1. Ra₃MnThS₆ (space group R3̄c, No. 167): r2SCAN+rVV10 Vzz at the Ra nucleus 13.6 ×10²¹ V/m², Ra quadrupolar asymmetry parameter ηQ 0.14, Vzz at the Mn nucleus -0.71 ×10²¹ V/m², Mn quadrupolar asymmetry parameter ηQ 0.00, Mn quadrupolar coupling magnitude 5.69 MHz, max. NQR freq. (Mn) 1.71 MHz
2. C8H20Cl4CuN2O4 (space group P21/c): r2SCAN+rVV10 Vzz at the N nucleus 2.03 ×10²¹ V/m², N quadrupolar asymmetry parameter ηQ 0.23, N quadrupolar coupling magnitude 1.01 MHz, max. NQR freq. (N) 0.811 MHz, Vzz at the Cu nucleus -10.1 ×10²¹ V/m², Cu quadrupolar asymmetry parameter ηQ 0.04
3. RbBeSnBr₅ (space group C2/c, No. 15): r2SCAN+rVV10 Vzz at the Rb nucleus 4.07 ×10²¹ V/m², Rb quadrupolar asymmetry parameter ηQ 0.93, Rb quadrupolar coupling magnitude 13.1 MHz, max. NQR freq. (Rb) 7.45 MHz, Vzz at the Be nucleus -0.041 ×10²¹ V/m², Be quadrupolar asymmetry parameter ηQ 0.01
4. C6H8AgN3O2 (space group P21): r2SCAN+rVV10 Vzz at the Ag nucleus -27.1 ×10²¹ V/m², Ag quadrupolar asymmetry parameter ηQ 0.11